compound & space group & theory & remark & ΔE$_{mix}$ vs. R$\bar{3}$m K$_{2}$Sn$_{2}$O$_{3}$ and R$\bar{3}$m Rb$_{2}$Sn$_{2}$O$_{3}$ [meV per atom] \\
\hline
rhombohedral RbKSn$_{2}$O$_{3}$ & R$\bar{3}$m, #166 & PBEsol & doubtful: the cell and its end members may not have kept one structure & 3.662 \\